Calculated properties

In2AlGaTe4 (Cm) by revTPSS (remark: doubtful: it includes the strain energy of another functional's geometry) => formation energy -0.29 eV/atom
rhombohedral SnV (R3̄m) by RPA@r2SCAN => formation energy 0.19 eV/atom
monoclinic GaCu₃Y₂ (Cm) by HSE06 (remark: doubtful: it includes the strain energy of another functional's geometry) => formation energy -0.40 eV/atom
cubic SnPdYLi (F4̄3m) by MS2 => formation energy -0.87 eV/atom
tetragonal AgTa₈ (I4/mmm) by HSE06 => formation energy 0.07 eV/atom
hexagonal TaGe (P6̄m2) by TM => formation energy -0.27 eV/atom
trigonal Ta₃HfC₂N₂ (P3m1) by HSE06 (remark: doubtful: it includes the strain energy of another functional's geometry) => formation energy -0.71 eV/atom
CuAuCdSnTe4 (I-4) by HSE06 => formation energy -0.30 eV/atom
Ca2Au2AsP (C2/m) by BEEF-vdW => formation energy -0.84 eV/atom
Ba2H3Br (P-3m1) by RPA@r2SCAN => formation energy -1.17 eV/atom
tetragonal AuCs₃I₂ (I4/mmm) by r2SCAN => formation energy -1.36 eV/atom
tetragonal V₂HfN (P4/nmm) by MACE-MPA-0 (machine-learned potential) => formation energy -0.94 eV/atom
cubic PdAu₄La (F4̄3m) by LDA => formation energy -0.50 eV/atom
MgZnSn2As4 (Pc) by HSE06 => formation energy -0.32 eV/atom
trigonal Ta₄Ti₂CN₅ (P3m1) by r2SCAN => formation energy -1.24 eV/atom
rhombohedral BSiPN₄ (R3) by r2SCAN+rVV10 (remark: doubtful: it includes the strain energy of another functional's geometry) => formation energy -1.05 eV/atom
trigonal AlGa₂BP₄ (P3m1) by PET-OMat-S (machine-learned potential) => formation energy -0.27 eV/atom
orthorhombic magnesium selenate (Pmn2₁) by r2SCAN+rVV10 (remark: doubtful: it includes the strain energy of another functional's geometry) => formation energy -1.61 eV/atom [experiment: MgSeO4 (phase not stated): formation enthalpy = -968.51 kJ/mol (298 K)]
rhombohedral CdMgLi₂N₂ (R3m) by RPA@r2SCAN => formation energy -0.40 eV/atom
rhombohedral Ga₂Mg₃O₆ (R3m) by RPA@r2SCAN => formation energy -2.55 eV/atom
tetragonal strontium tin oxide (I4/mcm) by LAK (remark: doubtful: it includes the strain energy of another functional's geometry) => formation energy -2.55 eV/atom
YPd2B2C (I4/mmm) by MS2 => formation energy -0.50 eV/atom
tetragonal SnHgCdGeAs₄ (I4̄) by PET-MAD-S 1.6 (machine-learned potential) => formation energy -0.07 eV/atom
Fr2Rb3KH6 (Cm) by PBEsol => formation energy -0.16 eV/atom
hexagonal TiSi₂C₃ (P6₃mc) by r2SCAN => formation energy -0.27 eV/atom
trigonal Mo₂TiSi₂C₅ (P3m1) by MACE-MPA-0 (machine-learned potential) => formation energy 0.07 eV/atom
orthorhombic AlScO₂Cl₂ (Pmm2) by rVV10 => formation energy -2.80 eV/atom
Na2CdOTe (P4/mmm) by SevenNet-0 (machine-learned potential) => formation energy -0.96 eV/atom
tetragonal HgPdZr₄ (P4/mmm) by r2SCAN+rVV10 => formation energy -0.37 eV/atom
orthorhombic AgRb₃I₂ (Immm) by r2SCAN => formation energy -1.16 eV/atom
tetragonal Pt₂CaGe₂ (I4/mmm) by r2SCAN-L => formation energy -0.71 eV/atom
orthorhombic AlIn₃AsSb₃ (Amm2) by HSE06 => formation energy -0.27 eV/atom